formula	functional	remark	result
Al(CH3)2(a) + MoO2I2(a) → Al(CH3)2I(a) + MoO2I(a) on a Mo(321) surface	harmonic transition-state theory on optB88-vdW//rev-vdW-DF2	the same calculation in rev-vdW-DF2 missed its lab check on barriers; the barrier may be too low, as DFT didn't follow the whole path; only an estimate, as no saddle converged	common logarithm of the rate constant of the forward reaction in s⁻¹ per site, at 200 °C and unit coverages 7.2; common logarithm of the rate constant of the forward reaction in s⁻¹ per site, at 300 °C and unit coverages 8.1; common logarithm of the rate constant of the forward reaction in s⁻¹ per site, at 400 °C and unit coverages 8.7
reaction Ru(C2H5)Cp(CO)* → RuCp(CO)* + C2H5* on Ru(0001)	harmonic transition-state theory on optB88-vdW//rev-vdW-DF2	the same calculation in rev-vdW-DF2 missed its lab check on barriers	log10 kf(200 °C) in s⁻¹ 10.2; log10 kf(300 °C) in s⁻¹ 10.7; log10 kf(400 °C) in s⁻¹ 11.1; 300 °C reverse rate constant per site at unit coverages, log10(k/s⁻¹) 4.5
CH2C(a) → CH2(a) + C(a) on the iridium (211) surface	harmonic transition-state theory on RPBE//rev-vdW-DF2	-	log10 kf(200 °C) in s⁻¹ -4.9; log10 kf(300 °C) in s⁻¹ -1.7; log10 kf(400 °C) in s⁻¹ 0.5; 300 °C reverse rate constant per site at unit coverages, log10(k/s⁻¹) -2.2